DFT results

## Ta3W5 [No. 229]
revTPSS results
enthalpy of formation: -0.10 eV/atom